First-principles data

Q: What does HSE06 with spin–orbit coupling give for holes in BaSrHf2O6 (space group I-42m)?
A: The Seebeck coefficient α for a doping density of 1e+18/cm³ at 900 K is 854 μV/K, the Seebeck coefficient α for a doping density of 1e+19/cm³ at 900 K is 656 μV/K, the Seebeck coefficient α for a doping density of 1e+20/cm³ at 900 K is 458 μV/K and the Seebeck coefficient α for a doping density of 1e+21/cm³ at 900 K is 261 μV/K.